Task: estimate the r2SCAN+rVV10 result for Na on Ge's site in cristobalite-like GeSe2 (space group I-42d) (remark: this charge state isn't settled).
Answer: nearest-neighbour Na–Se distance, charge state +3 2.87 angstrom, magnitude of the Na displacement from its lattice site for defect charge +3 1.79 angstrom, nearest-neighbour Na–Se distance, charge state +1 2.72 angstrom, magnitude of the Na displacement from its lattice site for defect charge +1 1.94 angstrom, nearest-neighbour Na–Se distance, charge state -1 2.70 angstrom and magnitude of the Na displacement from its lattice site for defect charge -1 1.95 angstrom